DFT results

Formula & Case & Functional & Remark & Initial-state energy (molecule next to the bond) referenced to the free gas and the bare glass [eV] \\
\hline
amorphous GeSe2 & reaction Ge-Se + H2O → Ge-OH + H-Se of one molecule with one Ge-Se bond, at one 2.4 Å bond picked as typical, with the attacked Ge bonded to 4 Se, and the leaving Se to 2 Ge at an angle of 101° to the bond & r2SCAN on r2SCAN+rVV10 geometries & not checked against measurements; a learned potential made the glass & -0.23 \\
a-C:H with 36 at.% H (modeled as C$_{96}$H$_{54}$) & reaction C=C + HCl → C(Cl)-CH of one molecule with one C=C bond, at one 1.34 Å bond picked for a low transition state, with the attacked C bonded to 3 C, and the double bond's other C to 1 H and 2 C at angles of 110° and 126° to the bond & r2SCAN on r2SCAN+rVV10 geometries & not checked against measurements; the glass is a bond-switching model & 0.00 \\